According to PBEsol+D3(BJ), InGaTe2 (P4/mmm) (remark: doubtful) has a mean Fermi velocity of 8.362 10⁵ m/s.
At the GFN1-xTB (tight binding) level, SiGe2C (P-4m2) (uniaxial strain ∥ [100]: +0.5%) (remark: without LO-TO splitting) shows a highest zone-center phonon frequency of 455 cm⁻¹.
At the GFN1-xTB (tight binding) level, HfTi3O8 (Cm) (+2.4% (001) biaxial strain) (remark: doubtful) shows a hole mass (harmonic mean over directions) of 3.458 m_e, an energy relative to the unstrained cell of 9.527 meV/atom and a mean in-plane stress, positive in tension of 5.387 GPa.
At the GGA-PBE level, a freestanding sheet of SnHgTeSe (remark: doubtful: the k-mesh, or the interpolation on it, may be too coarse) shows a density of states within about 0.2 eV of the Fermi level of 0.391 states/eV per atom.
At the GGA-PBEsol level, ScPb2NbO6 (Amm2) (remark: doubtful) shows a mean electron effective mass of 1.02 electron masses.
According to r2SCAN meta-GGA, InGaO3 (P63/mmc) (-1.6% (0001) biaxial strain) has a hole mass (harmonic mean over directions) of 1.774 m_e, an energy relative to the unstrained cell of 6.391 meV/atom and a mean in-plane stress, positive in tension of -5.753 GPa.
According to PET-OMAD-S+D3(BJ) (machine-learned potential), a freestanding sheet of Hf3S5Se (biaxial strain ε_∥ = +1.5%) has a lowest optical phonon at the zone centre (negative if imaginary) of 49.07 cm⁻¹.
According to GGA-PBE, B2 TaMo (+1% (111) biaxial strain) has a density of states within about 0.2 eV of the Fermi level of 0.643 states/eV per atom, a mean Fermi velocity of 7.379 10⁵ m/s, an energy relative to the unstrained cell of 2.805 meV/atom and a mean in-plane stress, positive in tension of 2.862 GPa.
At the DFT-LDA level, AsSbSe3 (R3m) shows a volume of 23.6 Å³ per atom.
According to MACE-MPA-0 (machine-learned potential), GeSi3C3Sn (P3m1) (remark: doubtful: it relaxed to a cell whose proportions differ from the given one's by over 8%) has a formation energy of 0.25 eV per atom.
According to SevenNet-0 (machine-learned potential), cubic Laves phase HfZn2 (shear strain of +3% between the [001] and [110] directions) has an energy relative to the unstrained cell of 1.344 meV/atom and a shear stress of 0.874 GPa.
At the HSE06@PBE level, SnGeC2 (Cm) (-0.5% (001) biaxial strain) shows a calculated band gap of 2.87 eV.
At the MACE-MPA-0 (machine-learned potential) level, K2NaCrF6 (Fm-3m) shows a bulk modulus of 40 GPa.
According to GGA-PBE, MgPbSn2O6 (P4/mmm) has a calculated smallest direct gap of 2.744 eV.
According to DFT-LDA, InCu7O4 (C2/m) (uniaxial strain ∥ [001]: +1%) has a hole mass (harmonic mean over directions) of 1.500 m_e.
According to GGA-PBE, Sc3Ta3Bi2 (Amm2) (at a pressure of 2 GPa) has a lattice constant a of 5.011 Å, a lattice constant b of 6.188 Å, a lattice constant c of 10.79 Å, a density of 10.88 g/cm³ and a mean distance to the nearest neighbour of 2.940 Å.
According to SevenNet-l3i5 (machine-learned potential), HfZr3O8 (Amm2) has a volume of 11.6 Å³ per atom.
At the PBE+D3(BJ) level, In5Sb4Bi (R3m) shows a calculated band gap of 0.00 eV.
According to DFT-LDA, GeSe (P63/mmc) (remark: doubtful: it includes the strain energy of another functional's geometry) has an energy relative to the rocksalt structure of 80.65 meV/atom.
According to MACE-MPA-0 (machine-learned potential), Pt2Co2GeSi3 (Pm) has a shear modulus (Hill average) of 80.37 GPa and a Young's modulus (Hill average) of 210.5 GPa.
According to GGA-PBE, a freestanding sheet of WMoS4 (biaxial strain ε_∥ = +1%) has an electron affinity of 4.28 eV.
According to GGA-PBE, Y2HfTiO7 (Cm) (at a pressure of 2.5 GPa) (remark: doubtful) has a hole mass (harmonic mean over directions) of 3.470 m_e.
At the GGA-PBEsol level, SnAl6 (C2/m) shows a mean distance from the Sn site to its 12 nearest neighbours of 3.038 Å.
At the DFT-LDA level, SnZnS2 (R3m) (+2.4% biaxial strain in the (0001) plane) shows a volume of 23.6 Å³ per atom.
According to r2SCAN meta-GGA, MgCu2-type ScAl2 has a volume of 18.0 Å³ per atom.
According to r2SCAN meta-GGA, FeAlO3 (R32) (at a pressure of 2 GPa) has a net magnetic moment of 0.00 μB per atom. When FeAlO3 (orthorhombic, Pna21) at ambient pressure is measured, the saturation moment per atom is 0.08 μB (powder, approximate, spontaneous magnetization per Fe).
According to GFN1-xTB (tight binding), CSi3 (P3m1) has a bulk modulus of 115 GPa.
According to rev-vdW-DF2, HfZr3Si4 (Pm) has a calculated band gap of 0.00 eV.
At the rVV10 level, Mo4SSe7 (Pm) (uniaxial strain ∥ [100]: -2%) shows a volume of 20.8 Å³ per atom.
According to GGA-PBEsol, a sheet of HfSn2S5Se (+1.5% biaxial strain in its plane) (remark: doubtful) has an electron affinity of 5.69 eV.
According to GGA-PBEsol, TiWO5 (Amm2) has a formation energy of -2.47 eV per atom.
At the GGA-PBEsol level, Sc4AlInN6 (C2/m) shows a formation energy of -1.52 eV per atom.